rev-vdW-DF2 gives C2H6 adsorbed on Mo/N-terminated β-Mo2N(001) (remark: this method missed its lab check) a chemisorption or physisorption energy (negative if bound) of -0.33 eV and an E_form using CH4 gas and H2 gas as references of 0.38 eV.
rev-vdW-DF2 gives IrH(PF3)4 on Al/Ir-terminated IrAl(110) a maximum Ir-P bond length within the adsorbate of 2.25 Å, a maximum F-P bond length within the adsorbate of 1.58 Å and an intra-adsorbate Ir–H bond length of 1.65 Å.
RPBE predicts that the HBr adsorption complex on clean Co(0001) (coverage 1.19 per nm², intact) (remark: the same calculation in r2SCAN+rVV10 missed its lab check; at best metastable, as a reacted form is lower in r2SCAN+rVV10) has an E_slab+ads − E_slab − E_ads,free of -0.03 eV.
r2SCAN with HSE06 band edges predicts that an interstitial aluminum atom in β-trisilicon tetranitride (space group No. 176) (in the growth that favours it most, with chemical potentials relative to the elements of -1.02 eV for Al) (remark: a lower state may be missing; the guest may have taken a host atom's site; not checked against measurements) has a formation energy at the VBM for charge state 0 of 5.50 eV and a formation energy at the VBM for charge state -1 of 9.73 eV.
r2SCAN+rVV10 + SOC predicts that vacancy–impurity complex O_B–V_N in 2D h-BN (free-standing monolayer) (remark: the same atoms are lower as another defect; such values missed their lab check) has a (0/1+) level relative to the valence band maximum of -0.25 eV, a vacuum-referenced (+1/0) charge transition level of -6.29 eV, a (1-/0) level relative to the valence band maximum of 4.31 eV and a vacuum-referenced (0/-1) charge transition level of -1.73 eV.
rev-vdW-DF2 gives one copper atom incorporated on the nickel sublattice of NiAl at 4.2 Å below the Al/Ni-terminated (110) face a height h of Cu above the top atoms of the bare surface of -4.15 Å, a Cu displacement from the ideal lattice site of 0.01 Å, a shortest d(Cu–Al) of 2.52 Å, a shortest d(Cu–Ni) of 2.85 Å, a Bader charge on Cu of -1.28 e and a max. host atom displacement of 0.05 Å.
r2SCAN+rVV10 predicts that anatase-phase TiO2 with 2 Lu substituted for Ti and 1 O atom removed in a cell of 8 formula units (lowest arrangement found, stress-free, space group P1, the ideal anatase cell's axes a ≤ b) (remark: this method missed its lab check; the anatase cell is probably only metastable; the anatase cell is partly reconstructed) has a frequency of the soft mode polarized along a of 525 cm^-1, a polar soft-mode frequency ωSM along b of 126 cm^-1, a wavenumber of the soft transverse optical phonon polarised along c of 78 cm^-1, a fraction of the a-axis ionic permittivity due to the soft mode of 0.12, a soft-mode fraction of the ionic dielectric tensor component ε_ion,bb of 0.10 and a relative weight of the soft mode in the phonon part of the permittivity (E ∥ c) of 0.16.
optB88-vdW//r2SCAN+rVV10 gives HfCl4 adsorbed on a full inhibitor layer of (dimethylamino)trimethylsilane (bound by SiMe3(NMe2) → SiC5H14N* + ½ H2; 1.9 per nm²), less one molecule per cell, on clean ruthenium (0001) surface (1.57 nm² cell) (remark: not checked against measurements) an energy change on adsorption of the intact molecule (negative if bound) of -2.72 eV.